{"compound": "In2CuNi2(10-10)", "space_group": "P-3m1", "system": "10.7 Å thick film", "method": "HSE06", "remark": "doubtful: it includes the strain energy of another functional's geometry", "surface energy [J/m²]": 1.47}
{"compound": "Al3FeSc4(110)", "space_group": "P4/mmm", "system": "6.8 Å thick film", "method": "SevenNet-0 (machine-learned potential)", "surface energy [J/m²]": 1.30}
{"compound": "Sn2PdLa(100)", "space_group": "Cmcm", "system": "11.2 Å thick film", "method": "HISS", "remark": "doubtful: it includes the strain energy of another functional's geometry", "surface energy [J/m²]": 1.05}
{"compound": "Rh5Fe4Mg(110)", "space_group": "P4/mmm", "system": "4.2 Å thick film", "method": "MACE-MPA-0 (machine-learned potential)", "surface energy [J/m²]": 1.72}
{"compound": "GaNiRhMn(110)", "space_group": "F-43m", "system": "4.2 Å thick film", "method": "HSE03", "remark": "doubtful: it includes the strain energy of another functional's geometry", "surface energy [J/m²]": 1.62}
{"compound": "Zn4CdS2Se3(11-20)", "space_group": "R3m", "system": "4.0 Å thick film", "method": "r2SCAN+SOC", "remark": "doubtful: it includes the strain energy of another functional's geometry", "surface energy [J/m²]": 0.35}
{"compound": "NiIr4Ru4(001)", "space_group": "I4/mmm", "system": "7.5 Å thick film", "method": "r²SCAN", "surface energy [J/m²]": 3.13}
{"compound": "HfAuCuIn", "space_group": "F-43m", "system": "(110) surface, 4.6 Å film", "method": "PBEsol", "surface energy [J/m²]": 1.26}